Calculated properties

Within SG4, PtZn2Al [Pmmn] is found to have a mean atomic volume of 14.1 Å³/atom.
Fe₅Ga [Cmmm, no. 65] (ε_biax = -1.6% in the (001) plane) was studied in WC, where its magnetic moment equals 1.85 μ_B/atom.
Within HSE06, HfIrCu [Cmcm, no. 63] (ε_biax = +1.6% in the (010) plane) (remark: without LO-TO splitting) is found to have an ω_max(Γ) of 217 cm^-1.
Within MGGAC, In₅Al₂As₄Bi₃ [R3m, no. 160] is found to have a DOS within ~0.4 eV of EF of 0.038 states/eV per atom.
Within PBEsol, PbB₂ZrS₆ [R3̄, no. 148] (remark: doubtful) is found to have a relative permittivity εr (electronic contribution, averaged over directions) of 9.573 and a zero-frequency electronic refractive index (directional average) of 3.094.
Within r²SCAN, MnCo2Ge [Fm-3m] (-0.8% uniaxial strain along [111]) (remark: without LO-TO splitting) is found to have an ω_max(Γ) of 291 cm^-1.
Within PBEsol+DMFT, Mg₂MnI₆ [C2/m, no. 12] (at the lattice parameters of Mg₂CaI₆) is found to have a largest long-lived d-shell local moment in the paramagnetic state of 4.880 μ_B and a maximum equal-time d-shell moment of 4.892 μ_B.
Within PBEsol, Fr₂MoOI₅ [I4mm, no. 107] (remark: not the ground state) is found to have a theoretical Eg of 0.29 eV.
L12 PdCu₃ [Pm3̄m, no. 221] was studied in r²SCAN, where its λ equals 0.130 and its mean free path of electrons at 300 K equals 31.65 nm.
rocksalt TaC [Fm3̄m, no. 225] (ε_biax = -0.5% in the (110) plane) was studied in AM05, where its DOS within ~0.2 eV of EF equals 0.302 states/eV per atom, its Fermi-surface average of vF equals 9.752 10⁵ m/s, its E_strain equals 1.145 meV/atom and its mean biaxial stress (tension positive) equals -3.514 GPa.
Li2In2Se3Te [C2] was studied in PBEsol, where its hole effective mass (harmonic mean over directions) equals 0.389 mₑ, its G_VRH equals 12.65 GPa, its Hill Young's modulus EH equals 33.43 GPa, its ν_VRH equals 0.321 and its longitudinal wave velocity of the polycrystalline aggregate equals 3.224 km s⁻¹.
Within sX-LDA, ScB₃N₄ [Pm, no. 6] is found to have a theoretical Eg of 1.66 eV.